Calculated properties

| Compound | Symmetry | System | Theory | Ta nearest-neighbour distance in bulk [Å] | q_Löwdin(Ta), bulk [e] |
|---|---|---|---|---|---|
| copper | No. 225 | substitutional Ta on the Cu site at the 1/2⟨110⟩ 60° dislocation, Burgers vector 1/2⟨110⟩, line along ⟨110⟩, glide plane (111), one defect per 7.6 Å of line | GGA-PBEsol | 2.55 | -0.63 |
| rhodium | No. 225 | Rh-site Ta impurity at the edge dislocation (b = 1/2⟨110⟩), Burgers vector 1/2⟨110⟩, line along ⟨112⟩, glide plane (111), one defect per 9.3 Å of line | GGA-PBEsol | 2.68 | 0.23 |